Compound & Symmetry & System & Functional & Remark & Result \\
\hline
CsPo & P63/mmc & - & PET-MAD-S 1.6 (machine-learned potential) & - & min. optical phonon freq. at Γ (imag. as negative) 34.73 cm-1 \\
orthorhombic Mn2FePtNi4 & Cmmm, #65 & - & MACE-MPA-0 (machine-learned potential) & doubtful: it relaxed to a cell whose proportions differ from the given one's by over 8% & V/N 12.3 Å³ per atom \\
orthorhombic RuNiGaAl & Pmmm, #47 & - & N12 & - & electronic density of states near the Fermi level (within about 0.4 eV) 0.329 states/eV per atom; Voigt–Reuss–Hill shear modulus 94.46 GPa; Young's modulus (Voigt–Reuss–Hill average) 245.0 GPa; polycrystalline Poisson's ratio ν (Hill average) 0.297 \\
TaIrCu3Ni & R3m & - & MS-PBEl & - & V/N 12.3 Å³ per atom \\
cubic TiC & - & Se replacing C (Se_C), 1 out of 27 & r2SCAN-L & - & electronic density of states near the Fermi level (within about 0.4 eV) 0.186 states/eV per atom \\
tetragonal W3Mo4 & I4/mmm, #139 & neutral W monovacancy (V_W) (next to 8 Mo), periodic cell with 35 atoms & r2SCAN+SOC & - & electronic density of states near the Fermi level (within about 0.4 eV) 0.527 states/eV per atom \\
monoclinic Ni4Al & C2/m, #12 & Pb replacing Al (Pb_Al), 1 out of 6 & DFT (r2SCAN) & - & substitution energy 2.66 eV \\
cubic TiNb3Co8Al4 & Pm-3m, #221 & - & AM05 & - & magnetic moment 0.40 μB/atom \\